Computed values

Calculations on a slab model of the monoclinic ZrO2 (-111) surface (P21/c, free-standing, 6 cation layers) (2 H2O on each face, 2 Gd_Zr + 1 V_O per 44 Å² cell, dopants in the surface cation layer) with LDA on r2SCAN+rVV10 geometries (remark: not checked against measurements; sensitive to the arrangement of H) yield a change on doping in the vacuum-level step (face near the dopants minus far face) of -1.43 eV.

With rev-vdW-DF2, we obtain for Ru(PF3)2 adsorbed on Ru/Si-terminated CsCl-type RuSi(110) precovered with 6.2 P per nm² (0.97 nm² surface supercell) (remark: this method missed its lab check on clean surfaces; the surface itself rearranges; the layer rearranges into a higher form than its reference, and a lower one may exist) a formation energy (against Ru(s), HF(g), PH3(g) and H2(g)) of -4.67 eV and a change in adsorption energy from the clean surface (positive if weaker) of -0.19 eV.

With HSE06//r2SCAN+rVV10, we obtain for β-phase Si3N4(10-10) with 4.5 nm⁻² NH2 and 4.5 nm⁻² NH, with 3.0 nm⁻² NH2 exchanged for Br (surface unit cell of 1.32 nm²) a shift of the vacuum level from the unmodified surface (against the potential deep in the slab) of 1.15 eV.

With HSE06 on r2SCAN geometries, we obtain for an O atom (bonded to 1 In and 3 Ga; 2.94 Å from the defect) at an O vacancy holding two H (charge +2; as one H on metal and a hydroxyl; the missing O was bonded to 3 Ga; nearest metals Ga at 1.9 Å, Ga at 2.2 Å, Ga at 2.3 Å, In at 3.5 Å and Ga at 3.7 Å) in amorphous indium-gallium oxide (1:5 In:Ga) (remark: such values missed their lab check; a learned potential made the glass) a quadrupole coupling C_Q of ¹⁷O of 2.80 MHz.

Calculations on O-deficient site (V_O) with added F close to the a-Hf0.5Zr0.5O2/a-SiO2 interface (distance from interface 1 into the amorphous Hf0.5Zr0.5O2: 0.3 Å) with HSE06 hybrid DFT (remark: one site in one model; not checked against measurements) yield a binding energy (positive if bound) relative to a free F atom (charge +1 before and after) of 6.89 eV and a binding energy (positive if bound) relative to a free F atom (charge 0 before and after) of 4.65 eV.

With PBEsol on r2SCAN geometries, we obtain for Ru_Si in RhSi [Pnma] (remark: not checked against measurements) a solution energy (against bulk Ru and bulk Si) of 4.19 eV.

With LAK on r2SCAN geometries, we obtain for a Zn atom (bonded to 4 O; 3.37 Å from the defect) at an O vacancy (charge +2; the missing O was bonded to 1 In and 1 Ga; nearest metals In at 2.3 Å, Zn at 2.9 Å, Ga at 3.1 Å, In at 3.2 Å and In at 3.3 Å) in amorphous InGaZnO4 (cooled at 3 K/ps) (remark: such values missed their lab check; a learned potential made the glass; includes a lasting rearrangement of the glass) a quadrupole coupling C_Q of ⁶⁷Zn of -20.8 MHz.

Calculations on an ordered monolayer of the carboxylic acid C13H10O2 (R-COOH → RCOO* + ½ H2, R = biphenyl-4-yl) on bare Pt(111) with BEEF-vdW on rev-vdW-DF2 geometries (remark: this kind of calculation missed its lab check) yield a packing density with the lowest energy per molecule (out of 3.75, 4.28 and 5) of 4.28 molecules/nm².

Calculations on Pd_Ga in zinc blende GaP [F-43m] (spin state with total moment 2 μB for defect charge -1 and 1 μB for defect charge -2) with HSE06 hybrid DFT (remark: the spin is unsure; from an extrapolated curve; such barriers missed their lab check, and real ones can be far lower) yield a classical capture barrier from the configuration-coordinate curves (electron capture at charge -1) of 0.70 eV and a classical capture barrier from the configuration-coordinate curves (hole capture at charge -2) of 2.11 eV.

With PBEsol on r2SCAN geometries, we obtain for Sn_Pd in Pd2Si [P-62m] (most favorable crystallographically distinct site) (remark: not checked against measurements) a solution energy (against bulk Sn and bulk Pd) of 1.57 eV.

Calculations on the cleavage of HCOOH* into CHOH* and O* on the (10-15) face of ruthenium predosed with 2.4 Me-amd per square nanometre (1.69 nm² cell, Me-amd: N,N'-dimethylacetamidinate) with rev-vdW-DF2 (remark: this method missed its lab check on clean surfaces' barriers; any barrier to entering the layer is left out) yield an energy of the transition state relative to the gas-phase reactant of -0.19 eV.

With transition-state theory with Eckart tunneling on CCSD(T)//ωB97X-D3(BJ), we obtain for the vapor-phase conversion of SiH(CH3)3 and SiH4 into SiH2(CH3)2 and SiH3CH3 by exchange of ligands (remark: not checked against measurements) a log10 of the rate constant in cm³ molecule⁻¹ s⁻¹ (100 °C, high-pressure limit) of -55.5, a log10 of the rate constant in cm³ molecule⁻¹ s⁻¹ (200 °C, high-pressure limit) of -46.6, a log10 of the rate constant in cm³ molecule⁻¹ s⁻¹ (300 °C, high-pressure limit) of -40.8 and a log10 of the rate constant in cm³ molecule⁻¹ s⁻¹ (400 °C, high-pressure limit) of -36.7.

With r2SCAN+rVV10, we obtain for the band of the Si-O stretch of OH bonded to Si (the higher in wavenumber of 2 such; one mode per cell) at the reacting site after the step O-SiMe3* + SiH(NMe2)3 → O-SiH(NMe2)2* + SiMe3(NMe2) (earlier: SiMe3(NMe2) binds at O-H and loses NMe2 as HNMe2) on α-cristobalite SiO2(101) with a single-silanol density of 4.9 nm⁻² (1.6 nm² supercell) (remark: the product may have lower forms) a mean length of the stretching bonds of 1.610 Å and a Cartesian force constant between the bond's two atoms (along the bond) of 27.9 eV/Å².

With rev-vdW-DF2, we obtain for inward diffusion of O at the Rh(111) surface (the most weakly bound atom of an adsorbed layer of 14.2 O atoms/nm² (8 per cell), with the others left on the surface, from its most stable site on the surface to that up to 2.15 Å deep) (remark: not checked against measurements; the saddle leads to a state with a displaced host atom) an overall barrier (without zero-point energy) of 2.50 eV, a zero-point correction to the barrier of -0.05 eV and a rate prefactor (300 °C) of 1.3e+13 s⁻¹.

With a mean-field microkinetic model on optB88-vdW//rev-vdW-DF2 (worse than guessing on published processes), we obtain for thermal ALD of Mo5Si3 on Si-terminated Mo5Si3(110) from Mo((CH3)3CN)2(N(CH3)2)2, then Si2H6 (doses: 10 Pa for 2 s then 100 Pa for 10 s, with 5 s purges) (remark: this model missed its lab check; growth from the precursor alone may be false; the model has no sink for the precursor's carbon, so any that stays limits growth; saturation is unsure, as dense layers rebuild the surface; no growth of Mo5Si3, with solid Si3N4 favoured; that may be false, as this functional puts deposition too far uphill; not yet steady) a net Mo growth per cycle (300 °C) of 0.015 atoms/nm² and a net Si growth per cycle (300 °C) of 0.030 atoms/nm².

With rev-vdW-DF2, we obtain for the reaction CH4* → CH3* + H* on Ni-terminated δ-Ni2Si(100) (axes b < a < c) precovered with 7.6 CH3 per nm² (1.05 nm² surface supercell) (remark: not checked against measurements; the layer rearranges into a higher form than its reference, and a lower one may exist; the search may have missed a lower arrangement of the layer) a reaction energy (each species adsorbed separately) of 1.62 eV.